Computed values

Q: What does r²SCAN+U give for EuIrGe2 (Cmcm)?
A: The mean spins with what they induce (Eu) is 7.06 μB.

Task: estimate the DFT-r2SCAN result for Y2Fe3Al14 (P63/mmc).
Answer: mean spins with what they induce (Fe) 0.27 μB

Task: estimate the DFT-r2SCAN result for NaBaCrH6 (F-43m).
Answer: mean spins with what they induce (Cr) 3 μB

Q: What does r²SCAN+U give for SrEu(CN2)Br2 (Cm)?
A: The mean spins with what they induce (Eu) is 6.99 μB.

Q: What does r²SCAN+U give for KFeMo2O8 (P-3m1)?
A: The mean spins with what they induce (Fe) is 5 μB.

Q: What does DFT-r2SCAN give for Mn2FeWO6 (P1)?
A: The mean spins with what they induce (Fe) is 3.94 μB.

Task: estimate the r²SCAN+rVV10 result for RbGd2CuSe4 (Cmcm).
Answer: mean spins with what they induce (Gd) 7 μB

Q: What does r²SCAN+U give for Co2FeGeO6 (R3)?
A: The mean spins with what they induce (Fe) is 5 μB.

Task: estimate the DFT-r2SCAN result for Cu2MnTe2 (F-43m).
Answer: mean spins with what they induce (Mn) 4.91 μB

Q: What does DFT-r2SCAN give for Sr2Mn2P2N (C2/m)?
A: The mean spins with what they induce (Mn) is 3.58 μB.

Task: estimate the r²SCAN+U result for Rb2NaMoF6 (Fm-3m).
Answer: mean spins with what they induce (Mo) 3 μB

Q: What does DFT-r2SCAN give for Bi2NiRuO8 (Cmmm)?
A: The mean spins with what they induce (Ni) is 1.87 μB and the mean spins with what they induce (Ru) is 2.12 μB.

Q: What does r²SCAN+U+rVV10 give for Rb3Cu2Cl7 (Ccce)?
A: The mean spins with what they induce (Cu) is 1 μB.

Q: What does r²SCAN+U give for Y3MoO7 (C2221)?
A: The mean spins with what they induce (Mo) is 1 μB.

Q: What does r²SCAN+rVV10 give for CsRbReO4 (I-4)?
A: The mean spins with what they induce (Re) is 1 μB.

Task: estimate the DFT-r2SCAN result for Sr2Co2Ge2C (C2/m) (remark: With all its spins parallel, the crystal lies 8.1 meV per spin above this order in r2SCAN, which is far less than in the model. So its spins don't follow the model, and none of these values can be relied on).
Answer: mean spins with what they induce (Co) 0.69 μB

Task: estimate the r²SCAN+U result for KMnGa2(PO4)3·2H2O (C2/c).
Answer: mean spins with what they induce (Mn) 5 μB

Q: What does DFT-r2SCAN give for YNi4Au3O12 (Im-3)?
A: The mean spins with what they induce (Ni) is 1 μB.

Task: estimate the DFT-r2SCAN result for CuHPO3·2H2O (P212121).
Answer: mean spins with what they induce (Cu) 1 μB

Task: estimate the DFT-r2SCAN result for α-MnS.
Answer: mean spins with what they induce (Mn) 4.81 μB

Task: estimate the r²SCAN+U result for CuMg2TeO6 (P1).
Answer: mean spins with what they induce (Cu) 1 μB

Task: estimate the DFT-r2SCAN result for RaMn2As2 (I4/mmm).
Answer: mean spins with what they induce (Mn) 4.49 μB

Task: estimate the r²SCAN+rVV10 result for Gd2TeSe2 (Immm).
Answer: mean spins with what they induce (Gd) 7 μB

Task: estimate the r²SCAN+U+rVV10 result for Rb2VBr2Cl4 (I4/mmm).
Answer: mean spins with what they induce (V) 1 μB